Relaxed structures from a DFT study of interstitial Cu at the As core of the perfect 60° dislocation in AlAs (F-43m)

They can include metastable forms and reference structures, such as a clean host or a free molecule. Learned potentials proposed many of the starting structures, and made any amorphous part.

The defect in the dipole's cell (Al288As288Cu, charge +1), relaxed in r2SCAN:
577
Lattice="18.933 -19.7561 -0.9002 22.6942 19.7561 0.4501 0 0 16.0645" pbc="T T T"
As 23.036 -3.708 -0.02
Al 18.356 -2.908 -0.008
Al 25.341 -2.863 -0.026
Al 23.202 -6.17 0.118
As 30.365 -3.425 0.135
As 20.654 -16.88 0.224
Al 23.018 -16.032 0.217
As 23.196 -13.566 0.233
Al 25.55 -12.76 0.231
As 25.619 -10.271 0.204
Al 20.944 -9.461 0.219
Al 27.962 -9.433 0.222
As 20.897 -7 0.16
As 27.979 -6.914 0.161
Al 30.318 -5.992 0.22
As 16.143 -3.829 0.166
Al 16.129 -16.062 0.283
As 16.286 -13.608 0.346
Al 18.591 -12.763 0.277
As 18.642 -10.308 0.284
Al 16.308 -6.252 0.265
As 11.248 -0.531 0.319
Al 14.076 -9.514 0.421
Al 32.906 -2.764 0.443
As 11.781 -10.306 0.542
As 14.035 -7.09 0.456
Al 11.694 -2.978 0.529
As 40.48 -0.445 0.627
Al 9.485 -6.35 0.667
As 33.575 -0.364 0.708
Al 35.969 0.43 0.653
As 7.163 -7.041 0.757
As 9.502 -3.952 0.805
As 36.515 2.85 0.795
Al 5.176 -2.847 0.912
Al 34.485 7.037 0.92
Al 32.182 3.949 0.957
As 32.165 6.349 1.017
As 5.745 -0.427 1.101
Al 1.218 0.441 1.077
Al 8.16 0.351 1.11
As 8.81 2.762 1.114
As 29.919 3.12 1.067
Al 11.302 3.427 1.129
Al 29.852 10.297 1.127
As 11.316 5.987 1.161
Al 13.649 6.912 1.249
Al 27.579 7.088 1.179
As 13.671 9.438 1.208
As 27.549 9.513 1.21
As 16.201 2.779 1.342
Al 25.451 3.743 1.342
As 18.391 6.124 1.334
As 25.324 6.189 1.29
Al 20.704 6.966 1.338
As 20.677 9.432 1.318
Al 16.019 10.262 1.286
Al 22.986 10.281 1.298
As 23.053 12.741 1.336
As 16.095 12.752 1.299
Al 18.456 13.558 1.348
Al 25.359 13.604 1.302
As 23.207 2.857 1.431
Al 18.518 3.652 1.403
As 18.665 16.024 1.415
As 25.549 16.06 1.389
Al 21.042 16.875 1.429
As 14.51 -0.737 1.649
Al 16.671 0.326 1.597
As 21.362 -0.447 1.687
As 28.266 -0.366 1.71
Al 23.622 0.421 1.675
As 19.546 -3.73 2.022
As 26.629 -3.648 2.023
Al 21.817 -2.881 1.962
Al 30.252 0.922 1.995
As 24.41 -6.972 2.138
Al 26.735 -6.127 2.146
Al 28.973 -2.761 2.075
Al 19.539 -16.042 2.239
Al 22.044 -12.74 2.241
As 22.109 -10.274 2.228
As 29.124 -10.326 2.236
Al 24.435 -9.449 2.203
Al 19.725 -6.184 2.167
Al 15.01 -3.039 2.212
As 17.211 -16.911 2.278
As 19.721 -13.584 2.278
Al 17.504 -9.493 2.305
As 17.453 -7.051 2.275
As 31.489 -6.892 2.252
Al 15.19 -12.756 2.37
As 15.211 -10.319 2.415
Al 33.873 -6.143 2.401
Al 12.87 -6.3 2.473
As 12.779 -3.888 2.498
As 34.041 -3.66 2.458
Al 36.479 -2.874 2.527
Al 10.628 -9.538 2.571
Al 39.401 0.414 2.642
As 10.603 -7.134 2.652
As 37.027 -0.448 2.651
Al 6.061 -6.211 2.787
Al 8.46 -3.092 2.846
Al 32.652 0.696 2.756
Al 35.512 3.78 2.822
As 6.151 -3.775 2.899
As 33.219 3.065 2.938
As 35.587 6.207 2.909
Al 31.026 7.11 3.046
As 9.034 -0.719 3.136
As 2.312 -0.413 3.075
Al 4.69 0.445 3.115
As 5.23 2.876 3.117
Al 7.655 3.641 3.13
Al 28.769 3.91 3.102
As 7.778 6.128 3.135
As 30.994 9.518 3.115
As 12.646 2.696 3.163
As 28.734 6.319 3.17
Al 10.156 6.9 3.159
Al 12.511 10.33 3.197
Al 26.414 10.317 3.234
Al 14.975 3.617 3.316
As 14.874 6.109 3.276
As 21.884 6.155 3.35
Al 17.207 6.954 3.331
Al 24.169 7.008 3.302
As 17.193 9.434 3.302
As 24.129 9.459 3.298
Al 19.525 10.261 3.327
As 26.452 12.756 3.294
Al 13.126 0.224 3.374
As 19.752 2.848 3.438
As 26.602 2.908 3.354
Al 22.034 3.699 3.424
As 19.602 12.73 3.353
Al 21.933 13.574 3.354
As 22.147 16.033 3.427
Al 24.485 16.912 3.414
As 17.917 -0.462 3.661
As 24.822 -0.431 3.727
Al 20.173 0.405 3.663
Al 27.047 0.496 3.672
As 23.039 -3.706 3.999
Al 18.372 -2.888 4.012
Al 25.343 -2.861 3.99
Al 23.204 -6.169 4.135
As 20.655 -16.88 4.237
Al 23.02 -16.033 4.223
As 23.196 -13.566 4.243
Al 25.551 -12.761 4.234
As 25.62 -10.271 4.213
Al 20.945 -9.46 4.237
Al 27.96 -9.425 4.221
As 20.899 -6.999 4.18
As 27.978 -6.909 4.17
Al 30.319 -5.99 4.232
As 16.165 -3.827 4.211
As 30.366 -3.424 4.15
Al 16.128 -16.063 4.299
Al 18.591 -12.763 4.296
As 18.644 -10.308 4.308
Al 16.304 -6.255 4.297
As 16.287 -13.609 4.364
Al 14.074 -9.504 4.438
As 11.143 -0.637 4.401
As 14.025 -7.077 4.463
Al 11.648 -3.023 4.491
Al 32.906 -2.764 4.458
As 11.781 -10.303 4.558
As 40.484 -0.444 4.64
Al 9.467 -6.363 4.685
As 33.574 -0.364 4.724
Al 35.968 0.43 4.669
As 7.149 -7.051 4.775
As 9.463 -3.972 4.824
As 36.514 2.85 4.811
Al 5.186 -2.836 4.933
Al 34.485 7.04 4.937
Al 32.182 3.95 4.974
As 32.165 6.351 5.034
As 5.779 -0.422 5.128
Al 1.225 0.44 5.085
Al 8.223 0.363 5.14
As 8.852 2.778 5.132
As 29.919 3.123 5.084
Al 29.847 10.29 5.144
Al 11.36 3.467 5.156
As 11.327 6.015 5.18
Al 27.578 7.086 5.196
As 13.676 9.455 5.223
As 27.545 9.51 5.228
As 25.324 6.19 5.307
Al 13.66 6.935 5.261
As 20.686 9.444 5.335
Al 16.026 10.273 5.302
Al 22.994 10.288 5.315
As 16.098 12.76 5.315
Al 25.366 13.609 5.319
As 14.461 -0.559 5.449
As 16.242 2.834 5.375
As 23.209 2.859 5.448
Al 18.554 3.681 5.426
Al 25.452 3.744 5.359
As 18.408 6.148 5.352
Al 20.719 6.981 5.356
As 23.06 12.748 5.354
Al 18.459 13.563 5.364
As 18.668 16.028 5.431
As 25.559 16.064 5.409
Al 21.045 16.877 5.443
Al 16.69 0.386 5.605
As 21.369 -0.443 5.715
As 28.267 -0.364 5.726
Al 23.628 0.424 5.699
As 19.549 -3.721 6.043
As 26.631 -3.646 6.038
Al 21.823 -2.878 5.982
Al 30.252 0.924 6.011
Al 14.954 -2.923 6.136
Al 28.975 -2.759 6.091
As 22.112 -10.275 6.242
As 29.118 -10.291 6.241
Al 24.438 -9.448 6.215
As 24.413 -6.972 6.153
Al 19.726 -6.178 6.184
Al 26.737 -6.125 6.159
As 17.211 -16.911 6.294
Al 19.54 -16.044 6.252
As 19.723 -13.586 6.293
Al 22.045 -12.741 6.253
Al 17.505 -9.488 6.327
As 17.454 -7.044 6.302
As 31.491 -6.883 6.268
Al 15.191 -12.753 6.386
As 15.212 -10.315 6.429
Al 33.875 -6.138 6.418
Al 12.88 -6.27 6.482
As 12.764 -3.842 6.487
As 34.043 -3.656 6.474
Al 36.48 -2.873 6.542
Al 10.635 -9.527 6.587
As 10.614 -7.118 6.665
As 37.027 -0.447 6.666
Al 39.402 0.414 6.655
Al 6.07 -6.197 6.806
Al 32.652 0.697 6.772
Al 35.512 3.781 6.839
As 6.174 -3.754 6.923
Al 8.488 -3.059 6.873
As 35.588 6.208 6.925
As 33.219 3.066 6.955
As 2.31 -0.411 7.089
Al 4.684 0.452 7.116
As 5.227 2.882 7.126
Al 7.648 3.652 7.126
Al 28.771 3.913 7.12
As 7.774 6.14 7.143
Al 10.138 6.951 7.147
Al 31.029 7.115 7.063
As 31 9.525 7.131
As 9.051 -0.656 7.242
As 12.655 2.761 7.207
As 28.737 6.322 7.188
Al 12.513 10.342 7.211
Al 13.271 0.317 7.328
Al 14.991 3.661 7.336
As 14.882 6.142 7.294
Al 17.218 6.97 7.347
Al 24.173 7.012 7.321
As 17.198 9.447 7.319
As 24.133 9.464 7.316
Al 19.53 10.269 7.344
Al 26.419 10.324 7.252
As 26.461 12.766 7.313
As 26.603 2.91 7.371
Al 22.043 3.703 7.445
As 21.888 6.16 7.369
As 19.605 12.736 7.37
Al 21.935 13.577 7.371
As 22.148 16.036 7.443
Al 24.486 16.913 7.429
As 19.76 2.856 7.462
As 17.886 -0.446 7.681
As 24.826 -0.431 7.747
Al 20.158 0.41 7.679
Al 27.05 0.498 7.691
As 23.043 -3.707 8.016
Al 18.356 -2.875 8.021
Al 25.347 -2.862 8.009
Al 23.016 -16.029 8.233
Al 25.547 -12.753 8.245
As 25.62 -10.265 8.228
Al 27.957 -9.412 8.237
As 20.902 -6.999 8.195
As 27.979 -6.899 8.186
Al 23.207 -6.17 8.151
Al 30.32 -5.986 8.25
As 16.115 -3.746 8.17
As 30.367 -3.42 8.167
As 20.654 -16.88 8.251
Al 16.129 -16.061 8.315
As 23.195 -13.563 8.257
Al 18.594 -12.765 8.312
As 18.648 -10.31 8.323
Al 20.948 -9.461 8.252
Al 16.289 -6.196 8.295
As 11.298 -0.627 8.332
As 16.288 -13.607 8.38
Al 14.078 -9.495 8.45
As 14.028 -7.064 8.47
Al 11.681 -3.052 8.532
Al 32.908 -2.762 8.475
As 11.786 -10.299 8.572
Al 9.479 -6.353 8.699
As 33.576 -0.362 8.74
As 40.481 -0.444 8.654
Al 35.97 0.431 8.685
As 7.16 -7.041 8.792
As 9.479 -3.954 8.848
As 36.516 2.851 8.827
Al 5.185 -2.836 8.952
Al 32.183 3.952 8.99
As 32.168 6.353 9.05
Al 34.488 7.043 8.952
As 5.749 -0.41 9.144
Al 1.218 0.442 9.096
As 8.822 2.813 9.148
As 29.92 3.123 9.101
Al 11.3 3.608 9.131
Al 8.153 0.406 9.215
As 11.299 6.11 9.169
Al 27.58 7.09 9.213
As 13.677 9.467 9.241
As 27.55 9.515 9.244
Al 29.852 10.297 9.159
As 25.326 6.191 9.325
Al 13.659 6.952 9.278
Al 16.027 10.277 9.321
Al 22.994 10.289 9.332
As 16.099 12.763 9.332
Al 25.366 13.611 9.336
As 16.239 2.849 9.388
Al 18.557 3.688 9.448
Al 25.454 3.745 9.378
As 18.405 6.152 9.371
Al 20.718 6.982 9.374
As 20.685 9.445 9.352
As 23.06 12.748 9.371
Al 18.46 13.564 9.381
As 18.667 16.029 9.447
As 25.558 16.066 9.426
As 14.439 -0.526 9.471
As 23.211 2.859 9.468
Al 21.043 16.877 9.458
Al 16.675 0.415 9.641
As 21.358 -0.443 9.728
As 28.27 -0.364 9.744
Al 23.621 0.423 9.714
As 19.54 -3.722 10.046
Al 21.815 -2.879 9.992
Al 30.254 0.925 10.03
As 26.633 -3.648 10.058
Al 28.976 -2.759 10.109
Al 24.44 -9.449 10.234
As 24.415 -6.973 10.17
Al 19.723 -6.178 10.194
Al 26.739 -6.127 10.181
Al 14.952 -2.9 10.161
As 17.213 -16.912 10.31
Al 19.542 -16.045 10.269
As 19.726 -13.588 10.309
Al 22.048 -12.742 10.271
As 22.115 -10.276 10.259
As 29.113 -10.272 10.261
Al 17.502 -9.477 10.331
As 17.444 -7.028 10.293
As 31.491 -6.88 10.286
Al 15.191 -12.748 10.401
As 15.211 -10.308 10.443
Al 33.875 -6.137 10.435
Al 12.89 -6.288 10.503
As 12.788 -3.859 10.516
As 34.043 -3.656 10.491
Al 12.458 0.412 10.492
Al 10.637 -9.529 10.601
Al 36.48 -2.873 10.559
As 10.62 -7.12 10.677
As 37.028 -0.447 10.682
Al 39.402 0.414 10.671
Al 6.069 -6.202 10.823
Al 32.654 0.698 10.789
As 6.167 -3.761 10.94
Al 8.48 -3.072 10.9
Al 35.514 3.783 10.855
As 35.589 6.211 10.94
As 33.221 3.068 10.971
As 2.292 -0.411 11.104
Al 4.656 0.462 11.136
As 12.522 2.815 11.126
As 5.213 2.889 11.142
Al 7.625 3.674 11.147
Al 28.772 3.914 11.136
Al 31.03 7.115 11.079
As 31.002 9.525 11.146
As 7.764 6.157 11.162
As 28.738 6.323 11.203
Al 10.121 6.979 11.17
Al 12.512 10.346 11.232
As 9.002 -0.673 11.268
Al 14.94 3.595 11.339
As 14.851 6.096 11.309
Al 24.17 7.009 11.338
As 17.186 9.427 11.336
As 24.131 9.461 11.333
Al 26.418 10.322 11.268
As 26.459 12.763 11.329
As 26.604 2.909 11.388
As 21.884 6.155 11.386
Al 17.193 6.944 11.366
Al 19.52 10.257 11.361
As 19.599 12.727 11.386
Al 21.93 13.572 11.387
Al 24.478 16.911 11.444
As 19.754 2.848 11.479
Al 22.038 3.698 11.463
As 22.142 16.032 11.458
As 17.866 -0.455 11.7
Al 20.141 0.401 11.694
Al 27.048 0.496 11.706
As 24.824 -0.433 11.76
As 23.037 -3.708 12.028
Al 18.357 -2.883 12.031
Al 25.342 -2.863 12.023
As 20.899 -7.001 12.206
As 27.98 -6.907 12.211
Al 23.204 -6.171 12.165
As 16.126 -3.769 12.177
As 30.367 -3.422 12.185
As 20.654 -16.88 12.27
Al 16.131 -16.062 12.33
Al 23.016 -16.029 12.26
As 23.196 -13.563 12.279
Al 18.594 -12.763 12.324
Al 25.548 -12.753 12.274
As 18.645 -10.307 12.329
As 25.62 -10.266 12.252
Al 20.947 -9.462 12.266
Al 27.96 -9.423 12.271
Al 16.297 -6.212 12.306
Al 30.319 -5.989 12.27
As 11.297 -0.633 12.294
As 16.289 -13.607 12.393
Al 14.078 -9.497 12.468
As 14.031 -7.065 12.497
Al 32.908 -2.763 12.492
As 11.785 -10.299 12.589
Al 11.718 -3.059 12.557
Al 9.488 -6.359 12.713
As 40.478 -0.445 12.673
Al 35.971 0.43 12.702
As 7.165 -7.042 12.806
As 33.577 -0.363 12.757
As 36.516 2.851 12.843
As 9.506 -3.962 12.857
Al 5.172 -2.842 12.968
Al 32.184 3.952 13.006
Al 34.488 7.043 12.968
Al 1.214 0.442 13.118
As 29.921 3.123 13.116
Al 11.23 3.611 13.128
As 32.168 6.353 13.066
As 5.708 -0.413 13.156
Al 8.097 0.393 13.228
As 8.78 2.802 13.161
As 11.284 6.107 13.179
Al 27.58 7.089 13.228
Al 29.853 10.296 13.175
As 25.325 6.189 13.34
Al 13.65 6.935 13.295
As 13.672 9.454 13.257
As 27.55 9.513 13.26
Al 16.021 10.269 13.337
Al 22.986 10.281 13.348
As 16.096 12.757 13.348
As 14.391 -0.677 13.425
As 16.2 2.784 13.388
Al 25.452 3.743 13.393
As 18.387 6.123 13.385
Al 20.703 6.966 13.388
As 20.677 9.432 13.368
As 23.053 12.742 13.386
Al 18.456 13.56 13.397
Al 25.359 13.606 13.352
As 25.547 16.062 13.44
As 23.209 2.856 13.483
Al 18.521 3.653 13.456
As 18.664 16.026 13.463
Al 21.04 16.876 13.475
As 21.357 -0.449 13.737
Al 16.588 0.329 13.663
Al 23.619 0.42 13.726
As 28.268 -0.365 13.758
Al 21.812 -2.884 14.007
Al 30.254 0.923 14.042
As 19.538 -3.73 14.061
As 26.63 -3.649 14.073
Al 28.974 -2.761 14.124
As 24.411 -6.973 14.187
Al 19.723 -6.184 14.208
Al 26.737 -6.129 14.199
Al 15.005 -2.962 14.209
As 17.212 -16.911 14.327
Al 19.541 -16.043 14.287
As 19.723 -13.585 14.325
Al 22.047 -12.742 14.291
As 22.111 -10.275 14.276
As 29.12 -10.311 14.291
Al 17.503 -9.488 14.344
Al 24.437 -9.449 14.254
As 17.449 -7.044 14.305
As 31.489 -6.89 14.303
Al 15.191 -12.754 14.416
Al 12.348 0.432 14.383
As 15.212 -10.317 14.457
Al 12.891 -6.3 14.54
Al 33.873 -6.142 14.452
As 34.042 -3.659 14.508
Al 10.635 -9.532 14.619
As 12.795 -3.863 14.564
Al 36.479 -2.874 14.576
As 10.617 -7.124 14.699
As 37.028 -0.448 14.7
Al 39.402 0.413 14.69
Al 6.064 -6.211 14.836
Al 32.653 0.697 14.804
As 6.161 -3.774 14.947
Al 8.473 -3.095 14.898
Al 35.513 3.781 14.87
As 33.22 3.066 14.986
As 35.588 6.208 14.956
As 2.288 -0.413 15.125
As 12.516 2.803 15.084
Al 31.029 7.114 15.095
As 9.033 -0.722 15.195
Al 4.653 0.455 15.167
As 5.216 2.882 15.167
Al 7.631 3.663 15.183
Al 28.771 3.912 15.151
As 7.769 6.144 15.188
As 28.737 6.321 15.219
Al 10.141 6.924 15.223
As 31 9.523 15.163
Al 14.937 3.571 15.34
As 14.848 6.076 15.323
As 24.127 9.456 15.347
Al 12.511 10.332 15.251
Al 26.413 10.317 15.283
As 26.454 12.756 15.343
As 26.604 2.908 15.403
As 21.879 6.149 15.399
Al 17.187 6.933 15.38
Al 24.165 7.004 15.352
As 17.183 9.418 15.351
Al 19.516 10.252 15.376
As 19.596 12.722 15.401
Al 21.926 13.569 15.403
As 19.743 2.837 15.488
Al 22.027 3.692 15.474
As 22.138 16.03 15.475
Al 24.474 16.909 15.462
Cu 13.574 -1.239 15.638
As 17.881 -0.485 15.693
Al 20.143 0.392 15.703
Al 27.048 0.496 15.72
As 24.824 -0.433 15.773
